Calculated properties

The (11-20) surface of Si3C (P-6m2) (6.8 Å film) was studied in PBEsol, where its surface energy γ equals 0.5 J/m². Within PET-MAD-S 1.6 (machine-learned potential), CHfTi2(100) (#65) (d_slab = 4.6 Å) is found to have a surface energy γ of 2.1 J/m². The (110) surface of B2 ZrCo (Pm-3m) (6.7 Å film) was studied in SevenNet-l3i5 (machine-learned potential) (remark: not the ground state), where its surface energy γ equals 1.4 J/m². Al3Ca2(100) (#43) (d_slab = 5.1 Å) was studied in HSE06 (remark: doubtful: it includes the strain energy of another functional's geometry), where its surface energy γ equals 0.9 J/m². Pd5Pt4Zn4(110) (#87) (d_slab = 6.8 Å) was studied in HSE06 (remark: doubtful: it includes the strain energy of another functional's geometry), where its surface energy γ equals 1.7 J/m². Within HSE06, ordered Mg0.5Zn0.5La(110) (#123) (d_slab = 10.7 Å) (remark: doubtful: it includes the strain energy of another functional's geometry) is found to have a surface energy γ of 0.8 J/m². Within SevenNet-l3i5+D3(BJ) (machine-learned potential), Al2CO(110) (#122) (d_slab = 9.4 Å) is found to have a surface energy γ of 2.1 J/m². Within BEEF-vdW, NiSiW(001) (#62) (d_slab = 3.5 Å) (remark: doubtful: it includes the strain energy of another functional's geometry) is found to have a surface energy γ of 2.4 J/m².